## rhodium aluminide (Pm-3m, cubic), Os dissolved, rich limits set by the pure elements or spontaneous vacancies, ignoring other compounds
optB86b-vdW on r2SCAN geometries results
remark: the same calculation in r2SCAN missed its lab check; this route is in doubt
equilibrium activation energy for diffusion by the Al vacancy mechanism, relative to its most stable site (Rh-rich limit): 3.34 eV
Q (V_Al mechanism, equilibrium, Al-rich, from the most stable site): 8.53 eV